Computed values

Calculations on the recoil ejection of Ge from the surface of bare Si0.5Ge0.5(100)-p(2×2) with asymmetric dimers (kick along the outward normal to the Ge atom, which has 1 Ge-Ge and 2 Ge-Si bonds to the surface and lies 0.01 Å below the highest atom, 1.22 nm² cell at 0 K, one trajectory after a recoil of 7.778 eV) with r2SCAN molecular dynamics yield a force on germanium directed back towards the surface at 13.09 fs of 2.67 eV/Å, a force on germanium directed back towards the surface at 24.03 fs of 3.31 eV/Å, a force on germanium directed back towards the surface at 39.16 fs of 2.83 eV/Å, a force on germanium directed back towards the surface at 57.35 fs of 1.82 eV/Å, a force on germanium directed back towards the surface at 74.98 fs of 1.35 eV/Å and a force on germanium directed back towards the surface at 98.53 fs of 1.11 eV/Å.